Simulation summary

When the point defect Zr<sub>i</sub><sup>0</sup> in Zr<sub>2</sub>N<sub>2</sub>O (I4/mmm, No. 139) (25-atom cell) is calculated with TASK (remark: doubtful: the moment doesn't fit the electron count, so bands are partly filled on this k-mesh), the total spin moment per cell is 1.675 μ_B and the maximum local spin moment is 0.697 μ_B. We ran r²SCAN+SOC on HfTi<sub>4</sub>N<sub>4</sub> (I4/m, No. 87) and found that its D(E) averaged from about 0.2 eV below to about 0.2 eV above E<sub>F</sub> is 0.478 states/eV per atom. When CaTlInPbBr<sub>6</sub> (R3, No. 146) is calculated with HSE06, the mean atomic volume is 37.8 Å^3/atom. When the (010) surface of Y6GaTe5 (C2/m) (19.2 Å film) is calculated with HSE06, the D(E) averaged from about 0.2 eV below to about 0.2 eV above E<sub>F</sub> is 0.443 states/eV per atom. We ran HSE06 on a (0001) film of TiGe2 (about 11 Å thick, with Ta for the outermost Ti) and found that its computed band gap is 0.00 eV. We ran LDA on a two-dimensional structure of W<sub>4</sub>MoS<sub>6</sub>Te<sub>4</sub> (Cm, No. 8) (1 layer) and found that its conduction-band effective mass is 0.66 mₑ. When the (010) surface of AuAlS2 (P2/c) (10.6 Å film) is calculated with HSE06, the computed smallest direct gap is 2.604 eV. We ran PBEsol on the point defect Al<sub>As</sub><sup>0</sup> (next to 1 Al and 3 Ga) in Ga<sub>2</sub>Al<sub>2</sub>N<sub>3</sub>As (P1, No. 1) (32-atom cell, from the pure elements) and found that its E<sub>f</sub> is 2.23 eV.